ZnIn2TeSe3 [Cm] by PBE+D3(BJ) => hole mass (harmonic mean over directions) 0.190 m_e, energy of mixing from ZnIn2Se4 and ZnIn2Te4 in the I-42m structure 7.180 meV/atom